Computed values

Crystal; Space group; Method; Result
Y₃AlN; #221; r2SCAN; "DOS within ~0.4 eV of E_F 0.379 states/eV per atom; Γ-point frequency of the computational cell's topmost phonon branch 433.3 cm^-1"
Co₄Al₃Ge; #123; AM05; "DOS within ~0.2 eV of E_F 0.574 states/eV per atom; spin polarization around the Fermi energy 24.47 %; largest local magnetic moment (spin contribution) 0.496 Bohr magnetons"